Simulation summary

* amorphous InGaZnO4 of low density (5.53 g/cm³), O atom (neighbours Ga at 1.85 Å (which has 4 O), Ga at 1.89 Å (3 O), Zn at 2.01 Å (4 O); 2.94 Å from the defect) at an O vacancy (charge +1; the missing O was bonded to 1 In and 2 Ga; nearest metals Ga at 1.7 Å, In at 1.8 Å, Ga at 2.5 Å, Zn at 3.4 Å and In at 3.4 Å): LAK on r2SCAN geometries (remark: a learned potential made the glass; this form is never the stable one in HSE06) s-like net spin within the atom's PAW radius 0.010 electrons, on-site p spin magnetisation within the PAW radius 0.061 electrons